Ba1 O3 Zn2 (Pna2_1) by r²SCAN => net spin moment 0.00 μ_B/atom
ilmenite-type ZnMnO3 by r2SCAN+U => net spin moment 0.60 μ_B/atom
Al2 Ca3 O6 (R-3) by HSE06 => net spin moment 0.00 μ_B/atom
C2 Lu1 Mo1 (Pnma) by r²SCAN => net spin moment 0.00 μ_B/atom
Cl3 In1 Na1 (P2_1) by r²SCAN => net spin moment 0.00 μ_B/atom
Ga1 Mg2 N4 Sb1 (Pc) by r2SCAN+rVV10 => net spin moment 0.00 μ_B/atom
C1 Ta1 Ti3 (C2/m) by r²SCAN => net spin moment 0.00 μ_B/atom
HfNb5 (Cmmm) by r²SCAN => net spin moment 0.00 μ_B/atom
DyBi2O4Cl (P4/mmm) by r2SCANh (remark: 4f moments left out) => net spin moment 0.00 μ_B/atom
Co2 Ga1 U1 (P6_3/mmc) by r²SCAN => net spin moment 0.08 μ_B/atom
P2 Te3 (R-3m) by r2SCAN+D4 => net spin moment 0.00 μ_B/atom
Hg4SeS3 (P-43m) by r²SCAN => net spin moment 0.00 μ_B/atom
B2 Ge1 O6 Sr1 (R-3) by HSE06 => net spin moment 0.00 μ_B/atom
Al1 Cl4 Cs1 (Pnma) by r2SCAN+rVV10 => net spin moment 0.00 μ_B/atom
Mn7 N2 Pt1 (P4/mmm) by r²SCAN (remark: the magnetic order is undecided) => net spin moment 0.00 μ_B/atom
thiospinel CuIr2S4 (Fd-3m) by r2SCAN+rVV10 => net spin moment 0.00 μ_B/atom